Calculated properties

According to Boltzmann equation in r2SCAN, ZrGe2O6 (P42/mnm) (temperature: 600) has a r²SCAN-calculated mean κ_ph at 600 K of 5.04 W/(m·K), a minimum principal component of κ_ph(600 K) from the BTE at the r²SCAN level of 4.65 W/(m·K), a lattice thermal conductivity anisotropy ratio κ_max/κ_min at 600 K (BTE, r2SCAN) of 1.25, a mean relative phonon linewidth at 600 K (BTE, r2SCAN) of 5.13 % and a wave-like tunneling fraction of the lattice thermal conductivity at 600 K from the Boltzmann transport equation with r2SCAN of 21.13 %.
At the r2SCAN, with independent particles level, Pd6AgHg5 (P2/m, #10) shows an imaginary part of the film's refractive index at 248 nm of 1.73 and a Re(ñ) of the film at 248 nm of 1.72.
According to r2SCAN, of the electrons alone, at long wavelengths, MgGeAs2 (I-42d, #122) has a n_max − n_min of 0.138 and a n of 3.151.
According to vdW-DF-cx, HfSiTe (P4/nmm, #129) has a net spin moment of 0.00 Bohr magnetons per atom.